Q: What does MS0 give for In₃B₂As₅ [Imm2]?
A: The V/N is 21.6 A^3/atom.

Q: What does PET-OMat-S (machine-learned potential) give for MgCu2GeTe4 [I-42m] (at 2 GPa)?
A: The V/N is 28.0 A^3/atom.

Q: What does SevenNet-0 (machine-learned potential) give for La6AsP3Se2 [C2]?
A: The V/N is 28.3 A^3/atom.

Q: What does PET-OMat-S (machine-learned potential) give for LuCo₂Ge₂ [Fmmm]?
A: The V/N is 15.4 A^3/atom.

Q: What does PET-OMat-S (machine-learned potential) give for LiLuS₂ [R3̄m]?
A: The V/N is 19.5 A^3/atom.

Q: What does r2SCAN+D3(BJ) give for In₂Se₂S [Cm]?
A: The V/N is 26.1 A^3/atom.

Q: What does DFT-PBEsol give for Cu₅Bi [C2/m]?
A: The V/N is 14.0 A^3/atom.

Q: What does DFT (LDA) give for KAgZrF₆ [P312]?
A: The V/N is 16.9 A^3/atom.

Q: What does DFT-PBEsol give for K2SrMgP2 [P-4m2]?
A: The V/N is 29.4 A^3/atom.

Q: What does DFT-PBEsol give for SrPbCl4 [R-3m] (2 + 2 superlattice)?
A: The V/N is 27.6 A^3/atom.

Q: What does rVV10 give for Tl₂ICl [Amm2] ((001)-plane biaxial strain: -1%)?
A: The V/N is 35.3 A^3/atom.

Task: estimate the SevenNet-0 (machine-learned potential) result for DyIrSi3 [I4mm].
Answer: V/N 17.3 A^3/atom

Task: estimate the DFT (LDA) result for Sr₂CdPbS₄ [P2/m].
Answer: V/N 24.2 A^3/atom

Q: What does optB88-vdW give for MgZr₂Rh [P4mm]?
A: The V/N is 19.7 A^3/atom.

Q: What does rMS-RPBEl give for Rh₄Sn₃Pb₅ [P4̄3m]?
A: The V/N is 23.2 A^3/atom.

Q: What does r2SCAN-L give for Al₃NPAs [Imm2] (under 5 GPa pressure)?
A: The V/N is 16.3 A^3/atom.